{"formula": "BaTa5Ru4", "sg": "P4/nmm", "xc": "r2SCAN meta-GGA", "remark": "the magnetic order is undecided", "maximum local magnetic moment [μ_B]": 0.23, "net magnetization [T]": 0.00, "modulus of the electron spin polarization P(EF) [%]": 0.00, "ferromagnetic stabilization energy relative to the lowest competing magnetic order [meV per magnetic atom]": -2}
{"formula": "ScSbSe3", "sg": "R3m", "xc": "HSE06 hybrid DFT", "calculated smallest direct band-gap energy Eg,dir [eV]": 1.24, "calculated band gap including spin-orbit coupling [eV]": 0.99}
{"formula": "beta-Mo3Gd2O12", "sg": "P-421m", "xc": "r2SCAN meta-GGA", "remark": "the magnetic order is undecided", "maximum local magnetic moment [μ_B]": 6.86, "net magnetization [T]": 0.00, "ferromagnetic stabilization energy relative to the lowest competing magnetic order [meV per magnetic atom]": 0.0}
{"formula": "SnRu2Ta2Te", "sg": "I-42d", "case": "(102) facet", "xc": "r2SCAN meta-GGA", "surface energy σ [J/m^2]": 2.0}
{"formula": "LaRbGeSeS3", "sg": "P21", "xc": "r²SCAN+rVV10, with faces that a learned potential relaxed and DFT didn't", "nanoparticle formation energy ΔEf at a size of 5 nm, using slab models relaxed only with a machine-learned interatomic potential [eV/atom]": -1.417}
{"formula": "Hf3U4P8", "sg": "R-3m", "xc": "r2SCAN meta-GGA", "crystallographic density Dx [g cm⁻³]": 8.96, "cohesive energy (E_coh) [eV/atom]": 5.79, "DOS at the Fermi level [per eV per atom]": 0.365}
{"formula": "Cs2Ru8Ir4Al7Ge3Si2", "sg": "P4mm", "xc": "r²SCAN+rVV10", "average volume per atom [Å³ per atom]": 17}
{"formula": "Pt4Y3", "sg": "R-3", "case": "(3-2-12) facet", "xc": "r2SCAN meta-GGA", "electron work function [eV]": 3.6}